Calculated properties

hexagonal Hf₂CAs (space group No. 194) by DFT (PBEsol) => c33 314.4 GPa, c44 157.8 GPa, ν (Hill average) 0.270, polycrystalline longitudinal elastic wave velocity v_l 5.114 km/s, polycrystalline transverse sound velocity 2.870 km/s, Debye temperature Θ_D from the average sound velocity 381.9 K